First-principles data

formula, space group, system, method, remark, result
K, Im-3m, "(110) surface, 11.2 Å film", PBE, -, D(E) averaged from about 0.2 eV below to about 0.2 eV above E_F 0.889 states/eV per atom
SSe3TaW, P3m1, "neutral Se on the W site, vs. pure elements, 24 atoms/cell", optB88-vdW, doubtful: it includes the strain energy of another functional's geometry, defect formation energy 5.07 eV
Ag5O6PbSn, P312, "neutral interstitial Pb, vs. pure elements, 26 atoms/cell", LDA, doubtful: it includes the strain energy of another functional's geometry, defect formation energy 0.45 eV
(110)-oriented ordered Zr0.5Ti0.5Si2 surface, F222, t_film = 4.2 Å, PBE, doubtful: it includes the strain energy of another functional's geometry, specific surface energy 1.76 J m-2
Pb2CdAs2, Cmc21, "(100) surface, 6.7 Å film", PBEsol, doubtful: it includes the strain energy of another functional's geometry, specific surface energy 0.61 J m-2
AlBi2FeO6, R3, -, PBEsol, not the ground state, lattice parameter a 5.474 Å; cell parameter along the c axis 13.56 Å
(001)-oriented lithium nitride hydride surface, I4_1/a, t_film = 12.3 Å, PBE0@PBE, -, ionization potential (IP) 3.60 eV
Co6MoTa, P4/mmm, "Ti-on-Ta substitution, 1-in-4 replacement", r2SCAN, doubtful: it includes the strain energy of another functional's geometry, substitution energy E_sub -0.34 eV
PdNiSi2, -, "(010) film, about 12 Å thick (on the ordered crystal's own axes), with Ir for the outermost Pd", optB88-vdW, -, D(E) averaged from about 0.2 eV below to about 0.2 eV above E_F 0.427 states/eV per atom
C3NbTaTi, I4mm, "W-on-Ta substitution, 1-in-5 replacement", LDA, -, lattice parameter a 3.093 Å; cell parameter along the c axis 13.11 Å; ⟨d⟩ from the doped site to its 6 NNs 2.175 Å; volume change per atom -0.544 %
MoN2Ta, P3, "In-on-Mo substitution (site 2 of 3), 1-in-9 replacement", PET-OMat-S (machine-learned potential), -, substitution energy E_sub 2.69 eV
AlB2-type tantalum diboride, P6/mmm, "neutral interstitial B, in the boron-rich limit, using a cell of 24 atoms", r2SCAN, doubtful, defect formation energy 6.39 eV
AlN4TiY2, P-42m, -, AM05, -, computed band-gap energy 0.00 eV
As2S8TiZn, C2, -, r2SCAN+D3(BJ), -, computed band-gap energy 0.59 eV
(001)-oriented indium(II) selenide surface, Pnnm, t_film = 12.4 Å, PBEsol, -, average nearest-neighbor distance 2.659 Å; film thickness (nucleus to nucleus) 16.96 Å; smallest interatomic separation 2.657 Å
AlGaN4ScY, Pm, -, r2SCAN+D3(BJ), doubtful, orientationally averaged effective hole mass (harmonic average) 1.304 m_0
L1₀-ordered AgAu, -, -, PET-OMat-S (machine-learned potential), -, V/N 17.8 A^3/atom
GeSiO4, C2221, "(110) surface, 15.2 Å film", revTPSS, -, ionization potential (IP) 8.31 eV
ordered PbS0.5Se0.5, Pmmm, (100) biaxial strain ε = +0.75% (a {110} plane of the underlying cubic structure), PBEsol, -, lattice parameter a 4.218 Å; cell parameter along the b axis 4.281 Å; cell parameter along the c axis 6.049 Å
Ba2O6SnZr, I4/m, "neutral O vacancy (site 2 of 2), vs. pure elements, 30 atoms/cell", MACE-MPA-0 (machine-learned potential), -, defect formation energy 4.54 eV
GeSiW, I4mm, -, PW91, -, D(E) averaged from about 0.4 eV below to about 0.4 eV above E_F 0.208 states/eV per atom
AlIn3P2Sb2, Cm, -, mBJ, -, computed band-gap energy 0.74 eV
NbO8TaY2, C2, -, MACE-MPA-0 (machine-learned potential), -, V/N 12.8 A^3/atom
(110)-oriented CuRuTi2 surface, P4/mmm, t_film = 8.6 Å, PBEsol, -, workfunction 4.37 eV